{"formula": "Cu2ScLuO2SeS", "sg": "Imm2, no. 44", "xc": "DFT-PBEsol", "remark": "doubtful: the cell and its end members may not have kept one structure", "energy of mixing from LuScCu2O2Se2 and LuScCu2O2S2 in the P4mm structure [meV/atom]": 5.483}
{"formula": "CaO3", "case": "(010)-oriented film, about 9 Å thick", "xc": "DFT-HSE06", "ionization potential [eV]": 6.20}
{"formula": "ZnRh2Ta", "sg": "I4/mmm, no. 139", "case": "(100) surface, 4.1 Å film", "xc": "DFT-r2SCAN", "mean distance to the nearest neighbour [Å]": 2.598, "distance between the film's outermost nuclei [Å]": 2.529, "shortest distance between two atoms [Å]": 2.548}
{"formula": "wurtzite ZnS", "sg": "P63mc", "case": "substitutional B impurity at the Zn site, 1 in 18", "xc": "HSE12s", "computed widest gap near the Fermi level [eV]": 3.332, "computed gap between filled and empty levels [eV]": 0.000, "experimental value": "undoped ZnS (2H, P63mc): band gap 3.91 eV (2 K, gap at Gamma)"}